Simulation summary

- orthorhombic perovskite barium metaplumbate: DFT-PBE volumetric mass density 7.94 g/cc, E_hull (compound itself excluded from the hull) -37 meV per atom, cohesive energy per atom 4.52 eV per atom [observed: BaPbO3 (perovskite type): density 8.352 g/cm³ (X-ray cell volume)]
- rhombohedral ordered LiBr0.25Cl0.75 in R-3: DFT-PBE volume 20.8 Å³/atom